DFT results

Crystal; Symmetry; Functional; Result; experiment
Ag3F8; P-1, no. 2; HSE06 hybrid DFT; E_f -1.0 eV atom⁻¹; -
Mn2SnSeS3; Amm2, no. 38; HSE06 hybrid DFT; calculated bandgap energy 1.3 eV; -
CaO2; P2/c, no. 13; r2SCAN meta-GGA; magnetic moment 0.0 μB/atom; -
Cr2CoH5; I4mm; r2SCAN meta-GGA; "D_calc 4.85 g/cm3; formation energy with respect to competing phases 56 meV/atom; cohesion energy 2.87 eV atom⁻¹; DOS at the Fermi level 0.21 per eV per atom"; -
KFe5O6; P1, no. 1; r2SCAN+U; magnetic moment 0.0 μB/atom; -
KCuMn3S4; Ima2, no. 46; DFT (PBE); volume 23 Å³ per atom; -
Cu2MgTiO4; C2/m, no. 12; r2SCAN meta-GGA; volume 11 Å³ per atom; -
Sr2SiO4; I4/mmm, no. 139; r2SCAN meta-GGA; E_f -3.1 eV atom⁻¹; Sr2SiO4 (orthorhombic, Pnma): formation enthalpy -2305 kJ/mol, or -3.413 eV/atom (298 K)